Computed values

Compound & Space group & Case & Functional & Remark & Result \\
\hline
Zr$_{4}$NiGa & P4/mcc & (101) facet, 6.1 Å film & DFT-LDA & - & work function 3.88 eV \\
RaCdSbF & P4/nmm & - & DFT (r2SCAN) & - & lattice constant a 4.691 Å; lattice constant c 10.00 Å \\
CaLa$_{3}$Te$_{4}$ & Cmmm & neutral Te vacancy (next to 2 Ca and 4 La), 32-atom cell & hybrid DFT (HSE06) & - & density of states within about 0.4 eV of the Fermi level 0.491 states/eV per atom \\
Al$_{4}$NP$_{3}$ & Amm2 & neutral N vacancy, 32-atom cell, from the pure elements & PET-OMat-S+D3(BJ) (machine-learned potential) & - & defect formation energy 3.50 eV \\
CuIn$_{3}$ & P2$_{1}$/m & (010) facet, 7.9 Å film & DFT (r2SCAN) & doubtful & density of states within about 0.2 eV of the Fermi level 0.439 states/eV per atom \\
LiBaGaP$_{2}$ & C2/m & (001) facet, 8.3 Å film & HISS+SOC & - & ionization potential 3.53 eV \\
Ti$_{3}$SnC & P4/mbm & (100) facet, 5.9 Å film & r²SCAN+SOC & - & surface energy 2.16 J/m² \\
Ta$_{3}$W & R-3m & neutral W vacancy, 32-atom cell & DFT (PBEsol) & - & density of states within about 0.4 eV of the Fermi level 1.066 states/eV per atom \\